DFT results

We ran r²SCAN on Be3Co4P [Im-3m] and found that its volume per atom is 8.7 Å³ per atom.

When SnCoLi [F-43m] is calculated with PBE, the formation enthalpy is 0.09 eV/atom.